Calculated properties

With r2SCAN, we obtain for UAcLiO<sub>5</sub> (No. 15) an electron effective mass along the c axis of 14 m_0.

Calculations on C<sub>14</sub>H<sub>28</sub>N<sub>12</sub>O<sub>10</sub> (No. 2) with r2SCAN+rVV10 yield an electron effective mass along a direction 16° from [111] of 2.3 m_0, a m<sub>e</sub>* at 15° from the (100) plane normal of 3.2 m_0 and an effective electron mass at 25° to the b* axis of 8.1 m_0.

Calculations on BeCaPF (No. 129) with r2SCAN yield an in-plane (ab) electron effective mass of 0.33 m_0 and an electron effective mass along the c axis of 5.4 m_0.

Calculations on Na₂AsBr₅ (C2, No. 5) with r2SCAN+rVV10 yield an electron mass parallel to the b-axis of 0.19 m_0 and an electron effective mass along the c axis of 15 m_0.

Calculations on SrLaAuSe3 (P21/m) with r2SCAN+rVV10 yield an electron mass parallel to the b-axis of 0.18 m_0, an effective mass of electrons at an angle of 17° to the crystallographic a axis of 0.27 m_0 and an effective mass of electrons at an angle of 17° to the normal of the ab plane of 0.84 m_0.

With r2SCAN+rVV10, we obtain for RbNbS3 (Cmc21) an electron effective mass along [100] of 0.66 m_0, an electron effective mass along the c axis of 0.76 m_0 and an electron mass parallel to the b-axis of 4.1 m_0.

Calculations on C<sub>14</sub>H<sub>10</sub>N<sub>4</sub>O<sub>6</sub>Zn (No. 2) with r2SCAN+rVV10 yield an effective mass of electrons at an angle of 10° to the crystallographic a axis of 1.0 m_0, an effective mass of electrons at an angle of 16° to the normal of the ab plane of 3.6 m_0 and an effective electron mass at 10° to the b* axis of 4.2 m_0.

With r2SCAN+U, we obtain for CrAlLi<sub>2</sub>O<sub>4</sub> (No. 10) an electron mass parallel to the b-axis of 1.8 m_0 and an effective mass of electrons at an angle of 4° to the crystallographic a axis of 4.4 m_0.

With r2SCAN, we obtain for CoBaLiH<sub>6</sub> (No. 149) an in-plane (ab) electron effective mass of 2.8 m_0 and an electron effective mass along the c axis of 1.2 m_0.

Calculations on PuLi<sub>2</sub>Cs<sub>2</sub>O<sub>4</sub> (No. 12) with r2SCAN yield an electron mass parallel to the b-axis of 30 m_0 and a m<sub>e</sub>* at 10° from the (100) plane normal of 34 m_0.

With r2SCAN+rVV10, we obtain for SnCsH (No. 11) an electron mass parallel to the b-axis of 0.085 m_0, an electron effective mass along a direction 8° from [101] of 0.74 m_0 and an electron effective mass along a direction 10° from [10−1] of 2.4 m_0.

Calculations on NbSr<sub>2</sub>O<sub>3</sub>N (No. 63) with r2SCAN yield an electron effective mass along the c axis of 0.16 m_0 and an electron mass parallel to the b-axis of 0.29 m_0.

With r2SCAN+rVV10, we obtain for Sr<sub>2</sub>P<sub>2</sub>Se<sub>6</sub> (No. 148) an in-plane (ab) electron effective mass of 1.4 m_0 and an electron effective mass along the c axis of 1.1 m_0.

With r2SCAN, we obtain for WCuRa<sub>2</sub>O<sub>6</sub> (No. 139) an in-plane (ab) electron effective mass of 2.0 m_0.

Calculations on C<sub>12</sub>H<sub>12</sub>Br<sub>4</sub>N<sub>2</sub>O<sub>4</sub> (No. 15) with r2SCAN+rVV10 yield an electron mass 2° off the c-axis of 5.8 m_0 and an electron mass parallel to the b-axis of 7.6 m_0.

Calculations on TlMn2In2Cl7 (C2/m) with r2SCAN+U+rVV10 yield an effective mass of electrons at an angle of 4° to the crystallographic a axis of 0.40 m_0, an electron mass parallel to the b-axis of 0.55 m_0 and an effective mass of electrons at an angle of 4° to the normal of the ab plane of 2.6 m_0.

With r2SCAN+rVV10, we obtain for KAgReCl6 (P-31c) an in-plane (ab) electron effective mass of 6.7 m_0 and an electron effective mass along the c axis of 29 m_0.

With r2SCAN+rVV10, we obtain for CuN<sub>2</sub>O<sub>6</sub> (No. 2) an effective mass of electrons at an angle of 4° to the crystallographic a axis of 3.5 m_0 and an effective electron mass at 3° to the b* axis of 30 m_0.

With r2SCAN+rVV10, we obtain for MnSbSe<sub>2</sub>Cl (No. 12) an electron mass parallel to the b-axis of 0.18 m_0, an electron mass 21° off the c-axis of 0.77 m_0 and an electron effective mass along a direction 14° from [101] of 1.0 m_0.

Calculations on FrAmCl6 (R-3m) with r2SCAN+rVV10 yield an in-plane (ab) electron effective mass of 3.7 m_0 and an electron effective mass along the c axis of 1.8 m_0.

With r2SCAN, we obtain for kyanite (Al2SiO5) (P-1) an effective mass of electrons at an angle of 36° to the crystallographic a axis of 0.42 m_0, an electron mass 36° off the c-axis of 0.42 m_0 and an effective electron mass at 6° to the b* axis of 0.43 m_0.

With r2SCAN+rVV10, we obtain for C5H9NO5Rh (P-1) a m<sub>e</sub>* at 13° from the (100) plane normal of 8.1 m_0 and an electron effective mass m<sub>e</sub>* (6° off the b-axis) of 31 m_0.

Calculations on Co4(C2O4)(PO4)2·2H2O (P21/c) with r2SCAN+U+rVV10 yield an electron mass parallel to the b-axis of 5.5 m_0 and an effective mass of electrons at an angle of 6° to the normal of the ab plane of 33 m_0.

Calculations on KNaPa2O6 (R3) with r2SCAN yield an in-plane (ab) electron effective mass of 12 m_0 and an electron effective mass along the c axis of 9.5 m_0.

With r2SCAN+rVV10, we obtain for CdCl<sub>2</sub> (No. 164) an in-plane (ab) electron effective mass of 0.36 m_0 and an electron effective mass along the c axis of 0.44 m_0.

Calculations on CuZn2(PO4)2 (P-1) with r2SCAN yield an effective mass of electrons at an angle of 2° to the crystallographic a axis of 11 m_0.

With r2SCAN+rVV10, we obtain for CsPH (No. 1) an effective mass of electrons at an angle of 2° to the crystallographic a axis of 0.44 m_0, an electron effective mass along a direction 19° from [01−1] of 0.56 m_0 and an electron effective mass along a direction 18° from [1−1−1] of 0.74 m_0.

With r2SCAN, we obtain for ScLaTeO<sub>6</sub> (No. 163) an in-plane (ab) electron effective mass of 0.89 m_0 and an electron effective mass along the c axis of 2.5 m_0.

Calculations on PbSiF6 (R-3m) with r2SCAN yield an in-plane (ab) electron effective mass of 0.80 m_0 and an electron effective mass along the c axis of 0.95 m_0.

With r2SCAN+rVV10, we obtain for C19H15NO2 (P-1) an electron effective mass along a direction 8° from [1−11] of 3.1 m_0, an electron effective mass along a direction 4° from [1−1−1] of 4.8 m_0 and an electron effective mass along a direction 5° from [110] of 7.1 m_0.

Calculations on NpYNa<sub>2</sub>Se<sub>4</sub> (No. 10) with r2SCAN+rVV10 yield an electron mass parallel to the b-axis of 0.26 m_0, an electron effective mass along a direction 4° from [101] of 0.59 m_0 and an electron effective mass along a direction 4° from [10−1] of 1.6 m_0.

With r2SCAN, we obtain for NbAlBa<sub>4</sub>O<sub>8</sub> (No. 14) an electron mass parallel to the b-axis of 0.66 m_0 and an electron effective mass along [100] of 13 m_0.